[HISS] hydrogen interstitial near the heterointerface of an amorphous Hf0.5Zr0.5O2 film on amorphous SiO2, d = 1.3 Å from interface 1 into a-SiO2, bonding: 1 O (q = +1), 1 Si (q = -1) (remark: one site in one model; shallow levels aren't counted; its depth differs with its charge): equilibrium trap charge state with E_F at E_v of a-Hf0.5Zr0.5O2 = 1 e, defect charge state with the Fermi level at the conduction band edge of amorphous Hf0.5Zr0.5O2 = -1 e
[ωB97M-V//r2SCAN+rVV10] amorphous TiO2 with 4.1 OH per nm², MoO2Cl2 adsorbed on a full inhibitor layer of trimethoxy(propyl)silane (bound by Si(nPr)(OMe)3 + H* → SiC5H13O2* + CH4O; 2.0 per nm²), less one molecule per cell,, 1.46 nm² cell (remark: not checked against measurements; one patch of a glass that a learned potential made): adsorption energy of the intact molecule, negative when bound = -1.30 eV
[HSE06 ΔSCF on r2SCAN+rVV10 geometries] amorphous SiO2 surface with OH at an areal density of 4.1 nm⁻², surface O atom (bonded to Si, and to Si of the adsorbate; 0.4 Å below the adsorbate-free surface's top heavy atom) beside the adsorbed product of the step O-Si(nPr)(OMe)2* + H2O → O-Si(nPr)(OH)(OMe)* + MeOH (earlier: Si(nPr)(OMe)3 binds at O-H and loses OMe as MeOH), surface coverage 0.69 nm⁻² (remark: its lab check passed, but had no case like this; one small patch, and a learned potential made the glass; the surface is metastable, as it has a lower form; the product may have lower forms): binding energy E_b of the oxygen 1s level with respect to the vacuum level of the surface without adsorbates (calibrated to one measured line) = 537.73 eV, ΔBE(O 1s) vs. the substrate peak = -0.44 eV
[r2SCAN+rVV10//rev-vdW-DF2] TiSi2 (space group Fddd), (111) surface, outer planes as cut: Si/Si/Ti/Ti at depths of 0.0/0.9/1.3/2.2 Å, axes: 4.8 × 8.3 × 8.5 Å (remark: not checked against measurements): E_vac − E_F = 4.58 eV; vs measured: TiSi2 (Fddd): work function = 4 eV
[ωB97M-V//ωB97X-D3(BJ)] gaseous Mo(CO)(PH3), name: carbonyl(phosphine)molybdenum (remark: a ground state's spin is unsure; spin-contaminated; the neutral has a lower form): energy change on anion relaxation after vertical electron attachment (with structural rearrangement) = -1.45 eV
[DFT-r2SCAN] non-crystalline InGaZnO4, Ga atom (bonded to 4 O; 2.80 Å from the defect) at interstitial H (charge -1; as H on metal; nearest metals In at 2.1 Å, In at 2.1 Å, Zn at 2.7 Å, Ga at 2.7 Å and In at 2.7 Å) (remark: not checked against measurements; a learned potential made the glass; usually not the lowest form at this charge; without the cell's charged background, about 0.2 eV higher per unit of positive charge; with the core hole its sign may differ): initial-state ΔBE(Ga 1s) vs. the Ga mean in the defect-free film = 0.07 eV, initial-state gallium 1s core-electron binding energy minus that of the same atom without the defect = -0.01 eV
[ωB97M-V//PBE0-D3(BJ)] gas-phase reaction AlH2(OEt) → AlH3 + MeCHO (remark: not checked against measurements; the saddle lies below the separated products): ΔH^‡(298 K), single step = 147.9 kJ mol⁻¹, Gibbs activation energy of the one-step reaction at 298 K and 1 bar = 150 kJ mol⁻¹, Gibbs activation energy of the one-step reaction at 500 K and 1 bar = 150 kJ mol⁻¹, Gibbs activation energy of the one-step reaction at 700 K and 1 bar = 150 kJ mol⁻¹
[HSE06-D3//r2SCAN+rVV10] SiMe3(OMe) adsorbed on bare Si(100), with buckled dimers (p(2×2)), non-dissociative adsorption, θ = 0.85 nm⁻² (remark: the same calculation in r2SCAN+rVV10 missed its lab check; at best metastable, as a reacted form is lower in r2SCAN+rVV10): adsorption energy (negative if bound) = -1.51 eV
[PBE0-D3(BJ)//ωB97X-D3(BJ)] ionizing electron–AsCl2(NCO) collision producing AsCl2 + NCO⁺ + 2e in the gas phase (remark: not checked against measurements): thermochemical threshold E_th(0 K) = 14.94 eV
[B2GP-PLYP-D3(BJ)//ωB97X-D3(BJ)] gaseous Ge(OH)(dmamp), name: (1-dimethylamino-2-methyl-2-propoxo)(hydroxo)germanium (remark: not checked against measurements; the ion is at best metastable): vertical detachment energy (VDE) of the structurally rearranged anion = 0.52 eV
[a collision-limit estimate on PBE0-D3(BJ) with Lindemann falloff] the gas-phase reaction AlHCl2 → AlHCl + Cl (remark: not checked against measurements): log10(k_max / s⁻¹) at 300 °C in 100 Pa N2, with k_max an upper bound on the rate constant = -30.3
[DFT-r2SCAN] ruthenium substituted for silicon at the (112)[1-10] symmetrical tilt grain boundary in C11b-structured MoSi2, substitutional at the most compressed Si site, one solute per 0.82 nm² (remark: not checked against measurements): solute segregation energy, referenced to a substitutional site in bulk MoSi2 (negative values favour segregation) = -0.38 eV
[HISS] disilicon dinitride oxide (space group Cmc2_1, #36), silicon monovacancy (V_Si), spin-polarized, total moment 1 μB at charge state -1 and 0 μB at charge state -2, not the lowest-energy structure but a metastable one at charge state -2 (remark: one charge is never the lowest (negative U); such values missed their lab check): vertical transition energy for radiative electron capture, initial charge state -1 = 3.09 eV, vertical optical transition energy for electron ionization at q = -2 = 5.52 eV, vertical emission energy for radiative hole capture at charge state -2 = 1.91 eV, optical ionization energy (vertical) for hole detrapping from charge -1 = 4.34 eV
[CCSD(T)//ωB97X-D3(BJ)] electron-impact fragmentation of HfCl(NH2)3 gas into the cation Hf(NH2)3⁺ and the atomic anion Cl⁻ (remark: not checked against measurements): thermochemical threshold E_th(0 K) = 7.80 eV
[r2SCAN+rVV10] SF4 adsorbed on bare Co(0001), coverage 1.19 per nm², intact (remark: at best metastable, as a reacted form is lower in r2SCAN+rVV10): shortest S(adsorbate)-Co(surface) bond length = 2.26 Å, shortest F(adsorbate)-Co(surface) bond length = 2.09 Å, maximum adsorption-induced S–F bond length change = 0.132 Å
[HSE06 on r2SCAN+rVV10 geometries] tetragonal (P42/nmc) Hf0.5Zr0.5O2 with Y on 6.25% of the cation sites, Ga on 6.25% of the cation sites and compensating vacancies on 3.12% of the O sites, stress-free, one quasi-random Hf14Zr14Y2Ga2O62 cell (remark: not checked against measurements): highest occupied state relative to that of the ferroelectric Pca2_1 phase (anion alignment) = -0.07 eV, CBM relative to the polar Pca21 phase's CBM, anion-aligned = 0.48 eV
[scalar-relativistic CCSD(T)] an isolated pair of neutral Sr and In atoms, lowest electronic state found, classical scattering by the repulsive part of the potential, by centre-of-mass energy (remark: not checked against measurements): diffusion cross-section Q⁽¹⁾ at E = 100 eV = 5.30 Å², diffusion cross-section Q⁽¹⁾ at E = 300 eV = 3.24 Å², diffusion cross-section Q⁽¹⁾ at E = 1000 eV = 1.81 Å², diffusion cross-section Q⁽¹⁾ at E = 3000 eV = 0.954 Å²
[DFT-r2SCAN] copper (space group Fm-3m, #225), suspended (100)-oriented film, 3.93 nm in thickness,, 22 atomic layers thick, [011] transport direction, T = 300 K (remark: not checked against measurements): ballistic conductance per unit width = 59.6 G₀/nm, ballistic conductance per unit cross-sectional area = 1.17 ×10¹⁵ S/m², specific ballistic conductance (G/A) divided by its bulk value = 0.999, conductivity relative to bulk at the same constant relaxation time = 0.961
[r2SCAN-D4//ωB97X-D3(BJ)] the gas-phase dissociative electron attachment e⁻ + GeCl2(NH2)2 → GeCl(NH2)2 + Cl⁻ (remark: not checked against measurements): thermochemical threshold E_th(0 K) = 0.44 eV
[transition-state theory on optB88-vdW//r2SCAN+rVV10] clean W(110), MoCl5 adsorbed on a full inhibitor layer of pyridine (bound by pyridine → C5H4N* + ½ H2; 4.7 per nm²), less one molecule per cell,, cell footprint 1.48 nm², gas pressure set to 10 Pa (remark: not checked against measurements; the inhibitors move aside, over an unknown barrier; with estimated vibrations): common logarithm of the fraction of sites occupied by the intact molecule at equilibrium at 400 °C, disregarding reactions = 0.0
[rev-vdW-DF2] reaction Co(EtCp)2* → Co(EtCp)* + (EtCp)* on Al/Co-terminated CoAl(110) (remark: DFT didn't follow the whole path): r(Co···C) of the scissile bond in the transition structure = 2.04 Å, TS imaginary mode frequency with a frozen slab (absolute value) = 30 cm^-1, Bader charge on the adsorbate in the transition state (net) = -0.44 e, ΔZPE‡ (forward) = -0.09 eV
[r2SCAN+rVV10] Si(001)-(2×1) with all other surface sites capped by Cl, reaction Cl* + H* → HCl(g) (recombinative desorption) at the two atoms of one dimer (Si-Cl and Ge-H), 2.36 nm² surface cell: zero-point energy correction to the activation energy = -0.05 eV, zero-point correction to ΔE_rxn, to the separated products = -0.07 eV
[DFT-r2SCAN] osmium (space group P6_3/mmc, #194), isolated [0001] wire in vacuum, 0.73 nm in diameter,, longitudinal transport at 300 K, 13 atoms per period (remark: not checked against measurements; magnetic here, unlike the bulk, perhaps spuriously; functionals differ widely on its moments; a lower magnetic state may have been missed): conductance in the ballistic limit = 5.51 G₀, ballistic conductance per unit cross-sectional area = 1.01 ×10¹⁵ S/m², specific ballistic conductance (G/A) divided by its bulk value = 0.702, conductivity relative to bulk at the same constant relaxation time = 0.350, majority-spin fraction of the ballistic conductance = 81 %
[r2SCAN-D4/SMD//B3LYP-D4 with 12 explicit outer waters] reaction C2H9N2⁺(aq) ⇌ C2H8N2(aq) + H⁺(aq), ligand, in any protonation state: ethylenediamine (remark: the method's mean absolute error on like measurements is 2.0 log units; a structure keeps a stray imaginary mode): acid dissociation exponent at 25 °C = 8.7